{"formula": "Sc4ZrRu5", "sg": "P4/mmm", "case": "(110) surface, 6.8 Å film", "xc": "r2SCAN", "surface energy γ [J/m^2]": 2.2}
{"formula": "Sr2Sb", "sg": "I4/mmm", "case": "(100) facet, 12.4 Å film", "xc": "WC", "remark": "doubtful: it includes the strain energy of another functional's geometry", "surface energy γ [J/m^2]": 0.7}
{"formula": "NbMnRuIr", "sg": "F-43m", "case": "(110) facet, 6.5 Å film", "xc": "vdW-DF", "remark": "doubtful: it includes the strain energy of another functional's geometry", "surface energy γ [J/m^2]": 2.2}
{"formula": "Ti3Fe4Ga", "sg": "P4/mmm", "case": "(110) surface, 10.3 Å film", "xc": "SOGGA", "remark": "doubtful: it includes the strain energy of another functional's geometry", "surface energy γ [J/m^2]": 2.7}
{"formula": "InAlSe2", "sg": "P-1", "case": "(100) surface, 14.8 Å film", "xc": "HISS", "remark": "doubtful: it includes the strain energy of another functional's geometry", "surface energy γ [J/m^2]": 0.5}
{"formula": "Pd3NiSb8", "sg": "R-3", "case": "(0001) surface, 3.7 Å film", "xc": "HSE06", "remark": "doubtful: it includes the strain energy of another functional's geometry", "surface energy γ [J/m^2]": 0.4}
{"formula": "SrPtGe", "sg": "P2_13", "case": "(001) facet, 9.9 Å film", "xc": "PBEsol", "surface energy γ [J/m^2]": 1.1}
{"formula": "Sc3RuGa2Al3", "sg": "P-62m", "case": "(10-10) facet, 11.4 Å film", "xc": "MACE-MPA-0 (machine-learned potential)", "surface energy γ [J/m^2]": 1.4}
{"formula": "CuInS2 (copper indium sulfide)", "sg": "Pnma", "case": "(100) facet, 12.8 Å film", "xc": "PET-OMAD-S (machine-learned potential)", "surface energy γ [J/m^2]": 0.4}
{"formula": "BaAu2InBi", "sg": "I-4m2", "case": "(100) facet, 7.0 Å film", "xc": "r²SCAN+D3(BJ)-ATM+SOC", "remark": "doubtful: it includes the strain energy of another functional's geometry", "surface energy γ [J/m^2]": 0.7}
{"formula": "Ti3Ta2Ru4Co", "sg": "P4mm", "case": "(110) surface, 6.4 Å film", "xc": "PBEsol", "surface energy γ [J/m^2]": 2.5}
{"formula": "MgTiTa", "sg": "P4/nmm", "case": "(110) facet, 4.6 Å film", "xc": "HSEsol", "remark": "doubtful: it includes the strain energy of another functional's geometry", "surface energy γ [J/m^2]": 1.9}